[r2SCAN+rVV10] bare W(110), bis(cyclopentadienyl)dimethylhafnium adsorbed on a full inhibitor layer of pyridine (bound by pyridine → C5H4N* + ½ H2; 4.7 per nm²), 1.48 nm² cell (remark: not checked against measurements): molecular adsorption energy, E(surface + molecule) − E(surface) − E(molecule) = -0.69 eV
[HSE06 on r2SCAN geometries] amorphous InGaZnO4 quenched at 270 K/ps, Ga atom (bonded to 4 O; 3.95 Å from the defect) at an O vacancy (charge +2; the missing O was bonded to 1 In, 2 Ga and 1 Zn; nearest metals Ga at 2.1 Å, In at 2.2 Å, Ga at 2.3 Å, Zn at 2.4 Å and Ga at 3.6 Å) (remark: such values missed their lab check; a learned potential made the glass): ⁷¹Ga C_Q = -10.2 MHz
[LAK on r2SCAN geometries] a-In–Ga–Zn–O with cation ratio In:Ga:Zn = 2:1:1, Zn atom (bonded to 3 O; to 4 O without the defect; 2.71 Å from the defect) at interstitial H (charge -1; as a hydroxyl; nearest metals In at 2.5 Å, In at 2.7 Å, Zn at 2.7 Å, In at 2.8 Å and Ga at 3.0 Å) (remark: such values missed their lab check; a learned potential made the glass; metals trap two of the electrons, and in HSE06 such forms are almost never as stable as charge +1; includes a lasting rearrangement of the glass): ⁶⁷Zn quadrupolar coupling constant C_Q = 47.0 MHz
[ωB97M-V//r2SCAN+rVV10] clean Si(001)-2×1, with its top layer of Sb, neutral Sn atom on Si's site, 2.36 nm² cell (remark: r2SCAN+rVV10 missed its lab check; includes a rearrangement of the surface): segregation energy from the ninth to the third atomic layer (under a dimer row), negative if favourable = 0.19 eV
[HSE06 at r2SCAN's lattice] low quartz (SiO2), defect pair of C substituting for Si and Na at an interstitial site (C_Si–Na_i), charge +1, C1 symmetry, local vibrational mode: the highest of 5, in a phonon gap (remark: its lab check passed, but had no case like this): wave number within the harmonic approximation = 1054 cm^-1
[a collision-limit estimate on ωB97M-V//PBE0-D3(BJ)] the gas-phase reaction VCl3(OEt) → VCl3 + OEt (remark: not checked against measurements; unsure, as CCSD(T) disagrees): upper-limit estimate of log10(k_∞ / s⁻¹) at T = 200 °C = -13.2, upper-limit estimate of log10(k_∞ / s⁻¹) at T = 300 °C = -7.5, upper-limit estimate of log10(k_∞ / s⁻¹) at T = 400 °C = -3.4
[HSE06 + Boltzmann transport with a constant mean free path] LiMgPdSn [F-43m], r2SCAN lattice parameters and atomic positions (remark: not checked against measurements): transverse Lorentz-force magnetoresistance Δρ/ρ (mean over three axes, B × MFP = 100 T nm) = 0.58 %, transverse Lorentz-force magnetoresistance Δρ/ρ (mean over three axes, B × MFP = 1000 T nm) = 20 %, orbital Δρ_∥/ρ_0 averaged over three axes at Bℓ = 100 T·nm = 0.48 %, orbital Δρ_∥/ρ_0 averaged over three axes at Bℓ = 1000 T·nm = 17 %
[RPBE//r2SCAN+rVV10] Ge(001)-2x1:Cl, reaction GeH4(g) + Cl* → H* + GeH3Cl(g) (exchange with a surface group; the two bonds swap partners) at a surface Ge atom, 2.56 nm² slab cell (remark: not checked against measurements): adsorption energy before reaction (negative if bound) = 0.20 eV, net reaction energy including product desorption, from separated reactants to separated products = -0.11 eV, ΔE_rxn from the separated reactants to the adsorbed products, prior to desorption = 0.62 eV, desorption energy of the gaseous product = -0.74 eV
[PBEsol] wurtzite AlN alloyed with Sb at 25% of the cation sites, stress-free, Al36Sb12N48 SQS supercell, one configuration, monodomain (remark: not checked against measurements): second-order elastic constant C11 = 240 GPa, second-order elastic constant C12 = 108 GPa, second-order elastic constant C13 = 102 GPa, second-order elastic constant C33 = 279 GPa, second-order elastic constant C44 = 78 GPa
[ωB97M-V//r2SCAN+rVV10] freestanding MoS2 monolayer with adsorbed SF4, molecular adsorption, coverage 0.72 nm⁻² (remark: not checked against measurements): adsorption energy (negative if bound) = -0.28 eV
[r2SCAN+rVV10] Mo(110) (clean surface), reaction AlEt3 → AlEt2* + Et* (AlEt3 = triethylaluminium) at a full inhibitor layer of butanethiol (bound by BuSH → C4H9S* + ½ H2; 5.9 per nm²), lateral cell area: 1.54 nm² (remark: an unconfirmed saddle; the inhibitors move aside, over an unknown barrier): q_Bader of the reacting Al atom at the transition state = 1.95 e, q_Bader of the reacting C atom at the transition state = -0.51 e
[HSE06 on r2SCAN geometries] a-In–Ga–Zn–O with cation ratio In:Ga:Zn = 1:1:2, O atom (bonded to 2 Ga and 1 Zn; 2.93 Å from the defect) at an O vacancy (charge 0; the missing O was bonded to 2 Ga and 1 Zn; nearest metals Ga at 1.6 Å, Ga at 1.6 Å, Zn at 2.4 Å, Zn at 3.2 Å and Zn at 3.6 Å) (remark: such values missed their lab check; a learned potential made the glass): ¹⁷O C_Q = 4.80 MHz
[r2SCAN] Ti [P6_3/mmc], under [0001] uniaxial tensile stress (remark: in r2SCAN the structure is unstable, or nearly so, even before it's strained): transverse strain ε_[2-1-10] under an applied tensile strain of 30% = -7.1 %, transverse strain ε_[2-1-10] under an applied tensile strain of 32.5% = -7.4 %, transverse strain ε_[2-1-10] under an applied tensile strain of 35% = -7.5 %, transverse strain ε_[2-1-10] under an applied tensile strain of 37.5% = -7.7 %, transverse strain ε_[2-1-10] under an applied tensile strain of 40% = -7.8 %, transverse strain ε_[2-1-10] under an applied tensile strain of 42.5% = -7.9 %
[r2SCAN+rVV10] amorphous Al2O3 with 7.2×10¹⁴ OH/cm², reaction O-H* + APTES → O-Si(OEt)2(C3H8N)* + EtOH (APTES = (3-aminopropyl)triethoxysilane), lateral cell area: 1.11 nm² (remark: one patch of a glass that a learned potential made; the slab has a lower form): Si-O distance of the bond formed in the reaction, in the product geometry = 1.60 Å
[HSE06 + transition-state theory with a kT/h prefactor] threefold-coordinated Ge atom bonded to three Si atoms near the interface of strain-relaxed Si0.75Ge0.25(001) with SiO2, 0.5 Å into the Si0.75Ge0.25 from interface 2, total charge +1, reaction: Ge-H + H in a bond of the channel → bare Ge + H2 (remark: one path at one site in one model; this method missed its lab check): common logarithm of the zero-point-corrected back-reaction rate in s⁻¹ at 125 °C = 3.0, common logarithm of the zero-point-corrected back-reaction rate in s⁻¹ at 400 °C = 7.3
[r2SCAN-D4//rev-vdW-DF2] SbCl5 in solid form, molecular crystal, space group C2221 (remark: the same calculation in rev-vdW-DF2 missed its lab check on differences between like compounds; melting and decomposition are ignored): log10 VP (Pa, -50 °C) = 0.9, log10 VP (Pa, 0 °C) = 3.1, log10 VP (Pa, 25 °C) = 3.9, log10 VP (Pa, 50 °C) = 4.6, sublimation temperature T_sub at a vapour pressure of 1 mmHg = 248 K